compound	space group	method	shear elastic modulus [GPa]	Young's modulus E [GPa]	ν	density ρ [g/cc]	inverse volume compressibility [GPa]	Ranganathan–Ostoja-Starzewski anisotropy index	experiment
C4 Co1 O4 Rb1	C2/c, #15	r2SCAN meta-GGA	3.9	10.3	0.34	2.24	10.3	1.0	-
C8H10Cl2O4Pb2	P2_1/c, #14	r²SCAN+rVV10	13.3	34.1	0.28	3.85	22.9	1.0	-
Mg1 Mn5 Se6	C2/m, #12	r2SCAN meta-GGA	41.6	104	0.26	5.33	71.3	0.01	-
C1 Mg1 Mn1 Y2	P4/mmm, #123	r2SCAN meta-GGA	57.8	138	0.20	4.40	75.9	0.44	-
Ag1 Ca3 Ga1	Cmcm, #63	r2SCAN meta-GGA	19.1	47.6	0.25	3.51	31.3	0.42	-
In2 Pd2 Ti1	Pmmn, #59	r2SCAN meta-GGA	38.5	104	0.35	8.55	117	0.33	-
Nb1 Ti2 Zr1	P4/mmm, #123	r2SCAN meta-GGA	31.1	85.1	0.37	6.02	107	0.15	-
Al1 Ba1 Pd2	R-3m, #166	r2SCAN meta-GGA	22.0	58.7	0.33	6.58	57.9	0.27	-
Au2 Sn1 Zn2	I4/mmm, #139	r2SCAN meta-GGA	17.5	49.3	0.41	11.4	91.6	7.9	-
TiVMoAl	F-43m	r2SCAN meta-GGA	71.3	186	0.30	6.09	156	0.39	-
Au1 Ca2 P1	Fm-3m, #225	r2SCAN meta-GGA	33.5	84.5	0.26	5.66	59.1	1.1	-
Ga5 La4 Y1	P4/mmm, #123	r2SCAN meta-GGA	28.8	74.3	0.29	6.35	58.7	1.6	-
Ca2Fe2O7	Fd-3m	r²SCAN+U	84.3	211	0.25	4.13	143	0.13	-
Ti3Nb4Mo2	C2/m	r2SCAN meta-GGA	36.5	102	0.40	7.66	162	1.0	-
Mg2MnRhAs2	Ibam	r2SCAN meta-GGA	41.6	108	0.30	5.79	89.3	0.20	-
Ba1 Pt2 S3	P4_12_12, #92	r2SCAN meta-GGA	13.0	36.7	0.41	7.20	70.0	2.6	-
Ag1 Ti1 Zr1	I4mm, #107	r2SCAN meta-GGA	46.5	123	0.32	7.14	113	0.96	-
Ba(ClO4)2·3H2O	P6_3/m, #176	r2SCAN meta-GGA	10.3	27.6	0.33	2.94	27.5	1.7	density 2.87 g/cm³
Rb2Zn(SeO4)2·6H2O	P21/c	r2SCAN meta-GGA	9.6	25.7	0.34	2.91	26.0	0.80	-
Al5 As3 S3	Pmm2, #25	r2SCAN meta-GGA	30.0	75.5	0.26	3.01	51.8	1.1	-
In2 Se5 Sn2	C2/m, #12	r²SCAN+rVV10	7.1	19.6	0.37	5.24	17.6	10	-
Al1 Ge7 Sc4	I-4m2, #119	r2SCAN meta-GGA	61.0	148	0.21	5.40	83.0	0.37	-
Au2 Pd3 Ti3	P4/mmm, #123	r2SCAN meta-GGA	45.2	125	0.38	11.1	172	4.8	-
Ti3Fe2Ag	P4/mmm	r2SCAN meta-GGA	56.3	147	0.30	6.84	122	0.19	-